1. Na12MgZn12In4Ge16 [I-43m]: r2SCAN, for the best-conducting or the mean polarisation (remark: above a zero of ε1 at 0.13 eV that is too damped to count) E_pl of the lowest plasmon mode (best-conducting or average polarization) 12.70 eV
2. Ga2GeMgN4 [No. 82]: HSE06 theoretical minimum direct band gap 3.29 eV, theoretical band gap including spin-orbit coupling 3.29 eV